| Crystal | Symmetry | Theory | Remark | Net moment [μB per atom] |
|---|---|---|---|---|
| Sm$_2$Mn$_3$Sb$_4$S$_{12}$ | C2/m | r²SCAN | in its own antiferromagnetic order; 4f moments left out | 0.00 |